Formula  Symmetry  Functional  Remark  Heat of formation [eV/atom]
indium vanadate  F-43m  MS-PBEl  -  -1.90
CaY$_2$SnN  P4/mmm  GGA-PBEsol  -  -1.15
HfTaW  Imma  LDA  -  -0.07
Rb$_2$Ag$_2$HfS$_4$  C222  PET-OMat-S (machine-learned potential)  -  -1.06
InGaPBi  P222$_1$  GGA-PBEsol  -  -0.02
Rb2HfClBr5  I4mm  r²SCAN  -  -2.04
Sc$_4$S$_3$O$_4$  Amm2  optB86b-vdW  doubtful: it includes the strain energy of another functional's geometry  -2.96
RaMgSbH  P3m1  PET-MAD-S 1.6 (machine-learned potential)  -  -0.81
HfZrTi$_2$N$_4$  Cmmm  optB88-vdW  doubtful: it includes the strain energy of another functional's geometry  -1.95
ScHf$_5$  P-62m  OFR2  -  -0.01
VInF$_3$  Pm-3m  HSE06  -  -2.58
PdPtSb$_2$  P-3m1  SevenNet-l3i5 (machine-learned potential)  -  -0.45
BaB2SnO6  R-3  vdW-DF2  -  -2.66
AgTaWMo  Pm  TM  doubtful: it includes the strain energy of another functional's geometry  0.32
GaB$_2$N$_2$Sb  P3m1  r2SCAN+rVV10  -  0.09
In$_3$BP$_4$  P-4m2  MS0  -  0.00
Ge4SSeTe2  R3m, no. 160  r²SCAN  -  -0.08
CB$_4$Cl$_6$O  R3m  rVV10  -  -0.82
Zr4Pt2CN  P-3m1  PET-OMat-S (machine-learned potential)  -  -1.06
CaZrP$_2$O$_8$  P-3m1  GGA-PBEsol  -  -2.86
TaNbCu2Si4  P4mm  r2SCAN+SOC  -  -0.41
ScZrS  P4/nmm  SevenNet-0 (machine-learned potential)  -  -1.27
BaMgAu$_2$Si$_2$  P-3m1  r²SCAN  -  -0.52
K3Cu3P2  R-3m  r²SCAN  -  -0.42